Computed values

Compound, Case, Functional, Remark, Result
"thermal ALD of W on W(110) from WH2Cp2, then O2, then NH3", "doses: 10 Pa for 2 s then 100 Pa for 10 s then 100 Pa for 10 s, with 5 s purges", a mean-field microkinetic model on r2SCAN+rVV10//rev-vdW-DF2 (worse than guessing on published processes), "this model missed its lab check; the precursor already loosens a ligand as it lands; the model has no sink for the precursor's carbon, so any that stays limits growth; saturation is unsure, as dense layers rebuild the surface; no growth of W, with solid W17O47 favoured; that may be false, as this functional puts deposition too far uphill", net areal density of W atoms added per cycle at 100 °C 0.00 atoms/nm²; net areal density of W atoms added per cycle at 200 °C 0.00 atoms/nm²; net areal density of W atoms added per cycle at 300 °C 0.00 atoms/nm²
bare GeO2(110) in the rutile structure, "ordered monolayer of the alcohol C12H26O (R-OH → RO* + H*, R = dodecyl, H* on a surface anion), areal density 2.8 nm⁻², 1-molecule supercell", r2SCAN+rVV10 on rev-vdW-DF2 geometries, this kind of calculation missed its lab check; sensitive to the slab's thickness; such changes were mostly too negative, "work function shift relative to the uncoated surface, from the vacuum potential step in the absence of band bending -1.62 eV"
Si-C bond breaking by aqueous F⁻ etchant on SiC or SiCO (both represented by the SiF3-CH2CH2SiH3 cluster), "3 additional explicit H₂O, etchant at 1 mol L⁻¹, alternative pathway (associative) rather than the lowest found", PBE0-D3(BJ)/SMD//B3LYP-D4, this method missed its lab check, Gibbs free energy barrier at 25 °C (largest rise from the reactants or any preceding minimum) 133.5 kJ mol⁻¹
surface step SiH3N(CH3)2* → N(CH3)2* + SiH3* on Si-terminated tetragonal WSi2(112) with a preadsorbed CO coverage of 9.6 nm⁻², surface cell area 1.24 nm², RPBE//rev-vdW-DF2, "the surface itself rearranges; the layer rearranges into a lower form than its reference; an adsorbed state may be short-lived; the layer has a lower arrangement that the search missed; counts from the reactant's rearranged layer; the top may be too high, as its layer is in a higher form than the reactant's; the search may have missed a lower arrangement of the layer; may include a further rebuilding of the surface; the layer is metastable; the reactant is unbound in this method, so this means little", activation barrier relative to the adsorbed reactant 1.79 eV